- RhNi2Te6 [P-31m, No. 162]: r²SCAN+rVV10 L* value 82, CIELAB red-green coordinate a* 0.00, yellowness (b*) 2, C* value in CIELAB color space 2
- WBa3O6 [P1, No. 1]: r²SCAN+SOC valence-band spin splitting 0.00 meV, SOC-induced conduction-band spin splitting 0.00 meV, linear spin-splitting coefficient of the conduction band 0.07 eV Å
- Al3Ni4Ta [R-3m, No. 166]: DFT-r2SCAN principal EFG component Vzz at the Ta site -9.52 ×10²¹ V/m², quadrupole asymmetry parameter for tantalum 0.00, size of the Ta NMR quadrupolar coupling CQ 730 MHz, highest Ta NQR frequency 156 MHz
- SrScO5As [C2/c, No. 15]: DFT-r2SCAN bulk/shear modulus ratio 2.62, longitudinal speed of sound 5.82 km/s, transverse elastic wave velocity vt 2.93 km/s, Debye sound velocity vD 3.29 km/s, Debye temp. 408 K, lower limit of lattice thermal conductivity 1.1 W m⁻¹ K⁻¹
- AlGaCu2O4 [P-3m1, No. 164]: DFT-r2SCAN mean Bader effective charge QB of Cu 0.58 e, mean Bader effective charge QB of Ga 2.00 e, mean Bader effective charge QB of Al 2.58 e, mean Bader effective charge QB of O -1.43 e
- CuPt2Sc [Pmmm, No. 47]: DFT-r2SCAN Im ε_inter at ħω = 0.5 eV 24, Im ε_inter at ħω = 0.75 eV 25, Im ε_inter at ħω = 1 eV 31, Im ε_inter at ħω = 1.25 eV 26, Im ε_inter at ħω = 1.5 eV 26, Im ε_inter at ħω = 2 eV 23
- Zn12CuPd3 [P4/mmm, No. 123]: DFT-r2SCAN Im ε_inter at ħω = 0.5 eV 72, Im ε_inter at ħω = 0.75 eV 28, Im ε_inter at ħω = 1 eV 12, Im ε_inter at ħω = 1.25 eV 6.1, Im ε_inter at ħω = 1.5 eV 4.8, Im ε_inter at ħω = 2 eV 12
- PuMn2O6 [Pnnm, No. 58]: r²SCAN+U 2p orbital population per O atom (occupied states) 4.7, occupied O 2p band centre relative to the VBM -3.74 eV
- PdIr3La8Te4 [R-3m, No. 166]: r²SCAN+rVV10 mean Bader effective charge QB of La 1.51 e, mean Bader effective charge QB of Ir -1.87 e, mean Bader effective charge QB of Pd -1.47 e, mean Bader effective charge QB of Te -1.26 e
- BaAlH4I [C2/m]: DFT-HSE06 calculated smallest direct band-gap energy Eg,dir 4.21 eV, calculated energy gap including spin-orbit interaction 3.93 eV, calculated direct band gap with SOC 4.08 eV
- Ca2PtPuO6 [C2/m]: r²SCAN+U calculated VBM–CBM gap 0.30 eV
- Y4GeSb2Te [P2/m, No. 10]: r²SCAN+rVV10 ΔEf -1.38 eV atom⁻¹
- HgAsO3 [P-31m, No. 162]: DFT-r2SCAN 5d orbital population per Hg atom (occupied states) 9.9, occupied Hg 5d band centre relative to the VBM -4.71 eV, 4s orbital population per As atom (occupied states) 0.7, occupied As 4s band centre relative to the VBM -10.05 eV, 4p orbital population per As atom (occupied states) 1.2, occupied As 4p band centre relative to the VBM -5.87 eV
- RhNiFe4 [C2/m, No. 12]: DFT-r2SCAN volume per atom 12.3 Å^3/atom
- Zn3MgS4 [P-43m, No. 215]: DFT-r2SCAN electron effective mass m* 0.22 m₀
- Pr2(C2O4)(HPO3)2·4H2O [P-1]: DFT-r2SCAN (remark: 4f levels left out) band gap pressure coefficient 8.2 meV/GPa, calculated dE_g/d ln V -0.25 eV, calculated rate of change of the minimum vertical gap with the natural logarithm of volume 0.26 eV, bulk modulus −V(∂P/∂V) 30.5 GPa